Simulation summary

Ti3Pt5 (P4/mmm, no. 123) | r2SCAN+SOC (remark: doubtful: it includes the strain energy of another functional's geometry) | E_form -1.0 eV atom⁻¹
CsCl-type cobalt monosilicide | PBEsol+SOC | D(E) averaged from about 0.4 eV below to about 0.4 eV above EF 0.697 states/eV per atom | maximum local spin moment 0.471 μB | highest atom-resolved orbital moment mL in absolute value 0.012 μB
PtNi3 (Cmmm, no. 65), neutral nickel vacancy (site 2 of 3), 32-atom cell, Ni-rich growth conditions | PET-OMat-S (machine-learned potential) | formation enthalpy 1.4 eV
La3CrO (Pm-3m, no. 221) | WC | net magnetic moment μ 0.8 μB/atom
YMn2GeSi (100) (I4mm, no. 107), 3.9 Å thick film | PBEsol | electron work function 4.3 eV
AlSI (Pmn21) | rVV10 | cell volume per atom 30 Å³/atom
Sr2AgZn (Amm2, no. 38) | PBEsol | D(E) averaged from about 0.2 eV below to about 0.2 eV above EF 0.642 states/eV per atom | Fermi-surface average of vF 4.309 10⁵ m/s | modulus of rigidity (Hill average) 13.33 GPa | Hill-averaged Young's modulus 34.71 GPa | Poisson's ratio (Voigt–Reuss–Hill average) 0.302 | longitudinal wave speed cL in a polycrystal 3.137 km s⁻¹
Ta5NbC6 (P-3m1), neutral Nb vacancy, 48-atom cell, from the pure elements | PBEsol | formation enthalpy 4.9 eV
RaMnTeO6 (P312), neutral O vacancy, 27-atom cell | r2SCAN+rVV10 (remark: doubtful: the result may have an error that comes from the set-up or the analysis) | maximum local spin moment 2.644 μB
W4MoSi10 (Immm, no. 71), neutral molybdenum on the tungsten site (site 1 of 2), calculated in a cell of 30 atoms | r²SCAN | D(E) averaged from about 0.4 eV below to about 0.4 eV above EF 0.097 states/eV per atom
In3Ga3AlSb7 (Cm, no. 8), neutral gallium on the antimony site (site 6 of 7), supercell size: 42 atoms, reference: pure elements | HSE06 (remark: doubtful) | formation enthalpy 1.6 eV
Ga3AlP3Sb (Amm2), Zn substituting for Al, 1 in 4 | HSE06 | substitutional energy 0.9 eV
InGa3PSb3 (P1, no. 1) | PBEsol (remark: doubtful: it relaxed to a cell whose proportions differ from the given one's by over 8%) | cell volume per atom 28 Å³/atom
Ge2Te3 (R-3m), (11-20) surface, 8.1 Å film | r²SCAN (remark: doubtful: this method may have relaxed the cell to another structure than the given one) | surface energy γ 0.2 J/m2
AuInSb (110) (F-43m, no. 216), 4.7 Å thick film | r²SCAN | surface energy γ 0.4 J/m2
ZrPtS2Se2 (P-3m1) | LDA | calculated gap between the highest occupied and lowest unoccupied levels 0.142 eV
CoPdP (100) (P4/nmm, no. 129), 8.9 Å thick film | optB88-vdW (remark: doubtful: it includes the strain energy of another functional's geometry) | surface energy γ 1.9 J/m2
GdVO4 (I41/amd), (100) surface, 7.2 Å film | HSE12s | calculated bandgap energy 4.9 eV
CuHg2BS4 (I-4, no. 82) | PBEsol | E_form -0.3 eV atom⁻¹
zinc molybdate (P2/c, no. 13), substitutional iron impurity at the zinc site, on 1 of 4 sublattice sites | PBEsol | substitutional energy 1.0 eV
BaCoSe2O8 (R-3, no. 148) | BEEF-vdW | maximum local spin moment 2.630 μB
Y2Rh2Zn (010) (C2/c, no. 15), 5.3 Å thick film | HSE06 | calculated bandgap energy 0.0 eV
Y4SiGeTe2 (P2/m, no. 10) | r²SCAN | unit cell dimension a 7.347 Å | cell length b 4.242 Å | cell parameter along the c axis 7.519 Å
SrPd2In (10-10) (P6_3/mmc, no. 194), 7.9 Å thick film | GAM (remark: doubtful: it includes the strain energy of another functional's geometry) | surface energy γ 0.8 J/m2